Calculated properties

[PBEsol ΔSCF on r2SCAN+rVV10 geometries] amorphous InGaZnO4 with 6.9 OH per nm², surface Ga atom (bonded to 4 O, and to O of the adsorbate; 2.2 Å below the adsorbate-free surface's top heavy atom) beside the adsorbed product of the step O-InCl2* + H2O → O-InCl(OH)* + HCl (earlier: InCl3 monomer binds at O-H and loses Cl as HCl), coverage 0.86 per nm² (remark: its lab check passed, but had no case like this; one small patch, and a learned potential made the glass; the surface is metastable, as it has a lower form; the product may have lower forms): core-level Ga 2p3/2 binding-energy shift (relative to the substrate's own line) = 0.06 eV